Computed values

crystal	space group	theory	long-wavelength refractive index	optical permittivity ε_opt	real refractive index (589 nm)	νd	direct absorption onset at α = 1 μm⁻¹ [eV]	calculated E_onset − Eg [eV]
Cs₂NaCmCl₆	Fm3̄m	r²SCAN+rVV10 shifted to the HSE06 gap	1.66	2.77	1.68	50	6.39	0.16